compound & space group & system & theory & remark & net spin moment [μB/atom] \\
\hline
FePt2Ni8 & C2/m & (100) surface, 6.2 Å film & HISS & doubtful: the cells may be in different spin or electronic states, so their differences needn't come from the stated change & 1.02 \\